trigonal BaSi2 (P-3m1), +5.4% shear strain between [0001] and [1-100] by r2SCAN+SOC -> density of states within about 0.2 eV of the Fermi level 0.285 states/eV per atom, mean Fermi velocity 5.671 10⁵ m/s, energy relative to the unstrained cell 11.56 meV/atom, shear stress 2.626 GPa
Bi2Ca5O2 (P4/mmm) by DFT-r2SCAN -> volume 24.1 Å³ per atom
ordered GaAs0.8Sb0.2 (I-4m2) by optB88-vdW (remark: doubtful: it includes the strain energy of another functional's geometry) -> formation energy -0.28 eV per atom
ordered In0.75Al0.25P0.75Sb0.25 (Pmm2), +1% biaxial strain in the (100) plane by DFT-r2SCAN -> energy relative to the unstrained cell 2.133 meV/atom, mean in-plane stress, positive in tension 1.278 GPa